First-principles data

- BaBi2O6 [#162]: DFT-HSE06 computed bandgap 2.8 eV [experiment: band gap 1.93 eV (PbSb2O6 type)]